DFT results

Compound  Symmetry  Theory  Remark  Absorption threshold for vertical transitions at α = 1 μm⁻¹ [eV]  Theoretical energy difference ΔE (absorption onset minus band gap) [eV]  Absorption threshold for vertical transitions at α = 10 μm⁻¹ [eV]  Direct absorption coefficient at 589 nm [per μm]  Photovoltaic efficiency limit of a 0.5 μm film from direct optical transitions [%]
FeSi2O6  C2/c  r²SCAN+U+rVV10 shifted to the HSE06 gap  -  2.89  0.13  3.27  0.00  4.4
C8H12BiCu2I5N4  P-1  r²SCAN+rVV10 shifted to the HSE06 gap  -  3.19  0.03  3.23  0.00  2.8
Ca(BF4)2  C2/m  r²SCAN shifted to the HSE06 gap  -  10.96  0.64  11.41  0.00  0.0
C13H11CoNO6  P-1  r²SCAN+rVV10 shifted to the HSE06 gap  -  3.68  0.11  5.22  0.00  0.6
NaPaCl5  C2/c  r²SCAN+rVV10 shifted to the HSE06 gap  -  4.70  1.39  6.65  0.00  0.2
RbYVBr6  P-31c  r²SCAN+U+rVV10 shifted to the HSE06 gap  -  4.17  0.12  5.92  0.00  0.0
MgHgO2  R-3m  r²SCAN shifted to the HSE06 gap  -  3.85  0.64  4.46  0.00  0.2
SrLaFeO4  I4mm  r²SCAN+U shifted to the HSE06 gap  -  3.77  0.17  4.53  0.00  0.5
KVO2(SO4)·H2O  P2_12_12_1  r²SCAN shifted to the HSE06 gap  -  3.08  0.00  3.84  0.00  3.4
Na4InSbO6  C2  r²SCAN shifted to the HSE06 gap  -  4.57  0.46  5.00  0.00  0.0
Na3LiCuTeO6  C2  r²SCAN shifted to the HSE06 gap  -  3.92  0.09  5.63  0.00  0.1
LiGe2O2(AsO4)  C2/c  r²SCAN shifted to the HSE06 gap  -  4.88  0.21  5.14  0.00  0.0
C22H18CoN2O10  P-1  r²SCAN+rVV10 shifted to the HSE06 gap  -  3.06  0.01  3.10  0.00  3.7
BaTb2O4  Pnma  r²SCAN shifted to the HSE06 gap  4f levels left out  5.30  0.58  6.38  0.00  0.0
BaNd2CoO5  Immm  r²SCAN+U shifted to the HSE06 gap  4f levels left out  3.78  0.75  5.04  0.00  0.7
CaBi2ZrO6  R3  r²SCAN shifted to the HSE06 gap + spin-orbit coupling  -  3.78  0.06  3.86  0.00  0.3
CsBaMnO4  Pnma  r²SCAN+U shifted to the HSE06 gap  -  3.53  0.06  3.77  0.00  1.1
Tl3La(BO3)4  R32  r²SCAN shifted to the HSE06 gap  -  3.88  0.74  4.51  0.00  0.1
Na4SeS  P4/mmm  r²SCAN shifted to the HSE06 gap  -  3.22  0.02  4.03  0.00  2.7
GaAsO4  Cmcm  r²SCAN shifted to the HSE06 gap  -  4.30  0.29  5.72  0.00  0.0
BaAg2ZrBr8  P-1  r²SCAN+rVV10 shifted to the HSE06 gap  -  2.81  0.09  3.72  0.00  6.5
K2RaTa2O7  I4/mmm  r²SCAN shifted to the HSE06 gap  -  4.72  1.30  4.81  0.00  0.1
SrHoInCl6  P-31c  r²SCAN+rVV10 shifted to the HSE06 gap  4f levels left out  4.64  0.13  4.86  0.00  0.0
Sr3B6O11(OH)2  P-1  r²SCAN shifted to the HSE06 gap  -  7.45  0.52  8.37  0.00  0.0
Sr2FeAl3O8  P2_1  r²SCAN+U shifted to the HSE06 gap  -  5.10  0.31  5.31  0.00  0.0
ZnMnP2O7  P-1  r²SCAN+U shifted to the HSE06 gap  -  6.01  1.32  7.36  0.00  0.0
RbBe2MoF8  R-3  r²SCAN+U shifted to the HSE06 gap  -  7.21  2.58  7.38  0.00  0.0
Rb3LiS2  Ibam  r²SCAN+rVV10 shifted to the HSE06 gap  -  3.15  0.15  3.94  0.00  3.0
MgNi2WO6  R3  r²SCAN+U shifted to the HSE06 gap  -  3.83  0.04  3.99  0.00  0.2
Ca10Al3Ti4Ta3Si10O50  P-1  r²SCAN shifted to the HSE06 gap  -  4.86  0.23  5.14  0.00  0.0
MgMnO2  P2_1/m  r²SCAN+U shifted to the HSE06 gap  -  4.46  0.78  5.15  0.00  0.0
Na3TlO2  Pnma  r²SCAN shifted to the HSE06 gap  -  3.12  0.40  3.22  0.00  2.9